Calculated properties

Crystal; Case; Functional; Remark; Result
solid-phase Os₃(CO)₁₀H₂; molecular crystal, space group P-1, 2 formula units per primitive cell; r²SCAN-D4//rev-vdW-DF2; "the same calculation in rev-vdW-DF2 missed its lab check on differences between like compounds; melting and decomposition are ignored; this method overstates metal-organics' vapor pressures, on average over tenfold"; "log10 VP (Pa, 0 °C) -1.5; log10 VP (Pa, 25 °C) 0.1; log10 VP (Pa, 50 °C) 1.5; log10 VP (Pa, 100 °C) 3.7; T_subl at p_sat = 1 Torr 336 K"
solid C8H18Ge2 (SMILES [CH3][Ge]([CH3])([CH3])[C]#[C][Ge]([CH3])([CH3])[CH3]); molecular crystal, space group P21/c, 2 formula units per primitive cell, hypothetical packing copied from the Si analogue; r²SCAN-D4//rev-vdW-DF2; "the same calculation in rev-vdW-DF2 missed its lab check on differences between like compounds; melting and decomposition are ignored; a very soft mode may overstate the entropy and pressure"; log10 VP (Pa, -50 °C) -0.1